Simulation summary

Task: estimate the ωB97X-D3(BJ) result for gaseous Pt(CO)2(py)⁻ (doublet, in loosely held pieces, anion of: dicarbonyl(pyridine)platinum).
Answer: distance between the closest pair of platinum and carbon atoms 1.889 Å and internuclear separation R(Pt–N) 6.491 Å